Calculated properties

Calculations on an F atom (bonded to Si of the surface; F-surface Si 1.61 Å) of reacted XeF2 (split into Xe (with no bond to the surface) and 2 × F (on Si)) on Cl/Si(111) (1 ML, one Cl on each top Si) (at a coverage of 0.87/nm²) with r2SCAN ΔSCF on r2SCAN+rVV10 geometries (remark: not checked against measurements; other products may be lower) yield a F 1s binding energy shift relative to F bonded to Xe in gas-phase XeF$_{2}$ of -0.92 eV, a F 1s BE shift, initial-state part (reference: F bonded to Xe in gas-phase XeF$_{2}$) of 0.31 eV and a F 1s BE shift due to final-state effects, referenced to F bound to Xe in XeF$_{2}$ vapor of -1.23 eV.